{"compound": "Ba7Sc6Al2O19", "space_group": "P63/mmc", "method": "r2SCAN", "ΔEf [eV atom⁻¹]": -3.4}
{"compound": "AuAl31Sn16Te16", "space_group": "P2", "method": "HSEsol", "ΔEf [eV atom⁻¹]": -0.2}
{"compound": "Cs3LiCuCl5", "space_group": "Pnma", "method": "r2SCAN+rVV10", "ΔEf [eV atom⁻¹]": -2.0}
{"compound": "TlTi4V2O4N4", "space_group": "P21/m", "system": "spin-unpolarized", "method": "r2SCAN", "ΔEf [eV atom⁻¹]": -2.1}
{"compound": "Th2MgZnAs2N2", "space_group": "P-4m2", "method": "r2SCAN", "ΔEf [eV atom⁻¹]": -1.4}
{"compound": "CsCu2NbSe2S2", "space_group": "P-4", "method": "r2SCAN+rVV10", "ΔEf [eV atom⁻¹]": -0.9}
{"compound": "Ba2SiTe2S2", "space_group": "P21/m", "method": "r2SCAN+rVV10", "ΔEf [eV atom⁻¹]": -1.6}
{"compound": "PtSn", "space_group": "Pm-3m", "method": "r2SCAN+rVV10", "ΔEf [eV atom⁻¹]": -0.2, "experimental value": "PtSn (NiAs type, P63/mmc): formation enthalpy = -117 kJ/mol, or -0.607 eV/atom (298 K)"}